{"formula": "MgCd3Hg2Te6", "sg": "P3m1", "xc": "r2SCAN+D3(BJ)-ATM+SOC", "formation energy from the elements [eV/atom]": -0.5}
{"formula": "InGa3Te2S2", "sg": "P3m1", "xc": "vdW-DF3-opt1", "formation energy from the elements [eV/atom]": -0.4}